Simulation summary

At the HSE06 level, TlSbO3 [P-31c] shows a theoretical least direct gap of 3.28 eV, a theoretical band gap with spin-orbit coupling of 3.17 eV and a theoretical least direct gap with spin-orbit coupling of 3.22 eV. According to HSE06, monoclinic C<sub>15</sub>H<sub>12</sub>S<sub>8</sub> [P2<sub>1</sub>/c, no. 14] has a theoretical least direct gap of 2.55 eV and a theoretical band gap with spin-orbit coupling of 2.55 eV. According to HSE06, orthorhombic GaSCl [Pmn2<sub>1</sub>, no. 31] has a theoretical least direct gap of 4.40 eV and a theoretical band gap with spin-orbit coupling of 4.38 eV. At the HSE06 level, triclinic P<sub>15</sub>H [P-1, no. 2] shows a theoretical least direct gap of 2.38 eV and a theoretical band gap with spin-orbit coupling of 2.12 eV. At the HSE06 level, triclinic Li<sub>4</sub>As<sub>2</sub>O<sub>7</sub> [P-1, no. 2] shows a theoretical least direct gap of 6.04 eV and a theoretical band gap with spin-orbit coupling of 6.00 eV. At the HSE06 level, monoclinic C<sub>4</sub>H<sub>2</sub>CoN<sub>2</sub>O<sub>5</sub>S [P2<sub>1</sub>, no. 4] shows a theoretical least direct gap of 3.34 eV. At the r²SCAN level, monoclinic AmTaF<sub>7</sub> [P2<sub>1</sub>/m, no. 11] shows a theoretical least direct gap of 0.38 eV and a theoretical band gap with spin-orbit coupling of 0.10 eV. According to HSE06, monoclinic Ca<sub>2</sub>InRuO<sub>6</sub> [P2<sub>1</sub>/c, no. 14] has a theoretical least direct gap of 2.55 eV. At the HSE06 level, orthorhombic Fr<sub>2</sub>LiPS<sub>4</sub> [Fddd, no. 70] shows a theoretical least direct gap of 3.89 eV, a theoretical band gap with spin-orbit coupling of 3.89 eV and a theoretical least direct gap with spin-orbit coupling of 3.89 eV. At the r2SCAN+rVV10 level, C13H11ClF3NO2 [P-1] shows a theoretical least direct gap of 3.43 eV. At the HSE06 level, monoclinic K<sub>3</sub>NaRu<sub>2</sub>O<sub>8</sub> [C2/c, no. 15] shows a theoretical least direct gap of 2.59 eV. According to HSE06, orthorhombic Fr<sub>4</sub>AuBr<sub>3</sub> [Cmmm, no. 65] has a theoretical least direct gap of 3.85 eV, a theoretical band gap with spin-orbit coupling of 3.57 eV and a theoretical least direct gap with spin-orbit coupling of 3.77 eV. According to HSE06, trigonal NaLi<sub>2</sub>YSb<sub>2</sub> [P-3m1, no. 164] has a theoretical least direct gap of 1.31 eV, a theoretical band gap with spin-orbit coupling of 0.22 eV and a theoretical least direct gap with spin-orbit coupling of 1.16 eV. At the HSE06 level, orthorhombic Tl<sub>2</sub>PtS<sub>2</sub> [Pbam, no. 55] shows a theoretical least direct gap of 1.32 eV, a theoretical band gap with spin-orbit coupling of 0.33 eV and a theoretical least direct gap with spin-orbit coupling of 1.12 eV. At the HSE06 level, monoclinic AuGaSe<sub>2</sub> [Cc, no. 9] shows a theoretical least direct gap of 2.13 eV, a theoretical band gap with spin-orbit coupling of 1.72 eV and a theoretical least direct gap with spin-orbit coupling of 2.05 eV. According to HSE06, BaFeO2Br [C2/m] has a theoretical least direct gap of 3.51 eV. According to HSE06, Cs₂LiAsS₄ [Cmc2₁, no. 36] has a theoretical least direct gap of 3.04 eV and a theoretical band gap with spin-orbit coupling of 2.99 eV. According to HSE06, triclinic C<sub>8</sub>H<sub>10</sub>Cl<sub>3</sub>PTi [P-1, no. 2] has a theoretical least direct gap of 3.18 eV and a theoretical band gap with spin-orbit coupling of 3.16 eV. According to HSE06, trigonal SrAgGaF<sub>6</sub> [P-31c, no. 163] has a theoretical least direct gap of 4.59 eV, a theoretical band gap with spin-orbit coupling of 4.47 eV and a theoretical least direct gap with spin-orbit coupling of 4.47 eV. At the r²SCAN level, rhombohedral Rb<sub>4</sub>V<sub>6</sub>O<sub>12</sub>(TeO<sub>6</sub>)(TeO<sub>3</sub>)<sub>2</sub> [R-3c, no. 167] shows a theoretical least direct gap of 3.07 eV and a theoretical band gap with spin-orbit coupling of 3.08 eV. According to r2SCAN+rVV10, monoclinic C<sub>12</sub>H<sub>6</sub>N<sub>4</sub>O<sub>2</sub>Zn [Pc, no. 7] has a theoretical least direct gap of 2.50 eV. At the HSE06 level, CsLiHg2Cl6 [R-3] shows a theoretical least direct gap of 3.92 eV, a theoretical band gap with spin-orbit coupling of 3.86 eV and a theoretical least direct gap with spin-orbit coupling of 3.88 eV. According to HSE06, monoclinic EuMnI<sub>4</sub> [P2/m, no. 10] has a theoretical least direct gap of 2.59 eV and a theoretical band gap with spin-orbit coupling of 2.34 eV. At the HSE06 level, trigonal CsGeVCl<sub>6</sub> [P312, no. 149] shows a theoretical least direct gap of 1.97 eV.